First-principles data

With r2SCAN with HSE06 band edges, we obtain for F on O's site in Ba3ZnPtO6 [R-3c] a (+/0) CTL above the VBM of 2.12 eV, a (+/0) CTL below the CBM of 2.19 eV, a (0/−) CTL above the VBM of 2.51 eV and a (0/−) CTL below the CBM of 1.80 eV.

Calculations on Ti on Sn's site in rutile SnO2 [P42/mnm] (in the growth that favours it most) with r2SCAN with HSE06 band edges yield a defect formation enthalpy with the Fermi energy at midgap of 0.36 eV.

Calculations on Se_As in Sr₂Zn₂As₃ [C2/m, #12] (lattice site 4i, frac. coords [0.35, 0, 0.71]) with hybrid DFT (HSE06) yield a (+/0) CTL above the VBM of 0.64 eV and a (+/0) CTL below the CBM of 0.01 eV.

With DFT (r2SCAN), we obtain for K₂Sn(NH₂)₆(0001) [R3̄, #148] (K termination above 3 H, from the bulk band edges) an ionization energy of 4.38 eV.

With r2SCAN with HSE06 band edges, we obtain for C on P's site in BeGeP2 [I-42d] (in the growth that favours it most) a defect formation energy of the 0 charge state for EF at the valence band edge of 2.64 eV and a defect formation energy of the -1 charge state for EF at the valence band edge of 2.70 eV.

With hybrid DFT (HSE06), we obtain for Sr₂VO₄Cl(0 1 0) [Pbcm, #57] (Sr termination above 2 O, from the bulk band edges) an ionization energy of 7.02 eV.

With r2SCAN+rVV10 with HSE06 band edges, we obtain for Sᵢ in β-germanium disulphide an E_ZPL (electron capture, initial charge +1) of 2.90 eV, a lattice relaxation energy for electron capture by the +1 charge state of 0.45 eV, a mean phonon energy ħω for electron capture at q = +1 of 37 meV, a Huang–Rhys factor S (lower bound, electron capture, q = +1) of 12.1, a classical barrier for nonradiative electron capture in the +1 charge state of 3.31 eV and a PL peak position for radiative electron capture by the +1 charge state of 2.45 eV.

Calculations on La₂MgO₄(1 0 1) [I4/mmm, #139] (a half layer of MgO termination above O) with DFT (r2SCAN) yield a surface energy of 0.95 J/m².